Calculated properties

Crystal  Space group  System  Functional  Remark  Result
aluminum thiophosphate  No. 82  -  optB88-vdW  -  conduction-band effective mass 0.78 m_e
Mg6As3Bi  No. 166  -  DFT-PBEsol  -  a-axis lattice constant 9.150 Å; cell length c 10.29 Å; D_calc 3.869 g/cm3; mean distance to the closest neighbouring atom 2.680 Å; shortest center-to-vertex distance in the Bi coordination polyhedron 2.914 Å; first-shell Bi bond distance (max.) 2.914 Å
Ti2La3N3O4  No. 119  -  LAK  -  hole effective mass (harmonic mean over directions) 0.635 m_e
Al3Rh  No. 123  -  DFT-PBEsol  -  lowest Γ-point phonon frequency excluding acoustic modes (imaginary reported as negative) 102.7 cm^-1
ordered GaP0.5Sb0.5  No. 156  on the lattice of In2PSb  HSE03  -  calculated bandgap energy 0.00 eV
TbCdAs  P-6m2  -  DFT (LDA)  -  calculated bandgap energy 0.00 eV
FeCu3Rb4F12  No. 38  -  PBE+U  -  a-axis lattice constant 4.063 Å; lattice parameter b 8.476 Å; cell length c 17.61 Å
NbVC2  No. 187  at 5 GPa  DFT-PBE  -  a-axis lattice constant 2.943 Å; cell length c 5.504 Å; D_calc 6.753 g/cm3; mean distance to the closest neighbouring atom 2.160 Å; shortest center-to-vertex distance in the V coordination polyhedron 2.133 Å; first-shell V bond distance (max.) 2.133 Å
dicobalt phosphide  No. 225  on the lattice of Rh2P  DFT-PBE  -  lowest Γ-point phonon frequency excluding acoustic modes (imaginary reported as negative) 184.5 cm^-1
ZnSn2F6  No. 71  -  rev-vdW-DF2  doubtful: it includes the strain energy of another functional's geometry  formation energy per atom -2.22 eV atom⁻¹
W2MoO9  Cmmm  +0.8% biaxial strain in the (001) plane  DFT-PBEsol  doubtful: the gap is so narrow that the bands may be inverted  hole effective mass (harmonic mean over directions) 1.866 m_e
B2Te5  No. 87  -  DFT-PBE  -  V/N 28.7 Å3/atom
Al5Rh2Ru3  No. 123  -  DFT-PBEsol  -  V/N 13.1 Å3/atom
HfSi5N8  No. 166  -  DFT-PBEsol  -  calculated bandgap energy 1.74 eV
IrWO6  No. 123  -2.4% uniaxial strain along [001]  DFT (r2SCAN)  -  near-Fermi-level density of states (DOS, window half-width ≈ 0.2 eV) 0.368 states/eV per atom; total energy per atom referenced to zero strain 15.85 meV atom⁻¹; stress along the uniaxial loading direction (positive for tension) -16.04 GPa
TiVO3  No. 221  at 4 GPa  DFT (r2SCAN)  -  calculated bandgap energy 0.00 eV
ordered AlTe0.5Se0.5  No. 160  -  DFT (LDA)  -  hole effective mass (harmonic mean over directions) 0.290 m_e
H2CdSiO4  No. 6  -  PBE+U  -  hole effective mass (harmonic mean over directions) 1.281 m_e
Cu3S2Se  No. 156  -  hybrid DFT (HSE06)  -  calculated bandgap energy 0.00 eV
H12CuSiN2O6  P-1  -  DFT (r2SCAN)  -  conduction-band effective mass 3.62 m_e
CdSbSe3  No. 12  -  r2SCAN+rVV10  doubtful: it includes the strain energy of another functional's geometry  formation energy per atom -0.28 eV atom⁻¹
VNbTaSi6  No. 3  -  DFT (r2SCAN)  doubtful: the k-mesh, or the interpolation on it, may be too coarse  near-Fermi-level density of states (DOS, window half-width ≈ 0.2 eV) 0.404 states/eV per atom
ordered In0.5Ga0.5S  No. 164  -  PET-OMAD-S+D3(BJ) (machine-learned potential)  -  elastic constant C44 12.24 GPa; Poisson's ratio νH in the Hill approximation 0.278
1T-tin disulfide  -  -0.5% uniaxial strain along [1-100]  PBE+D3(BJ)  -  avg. transverse strain εT 0.151 %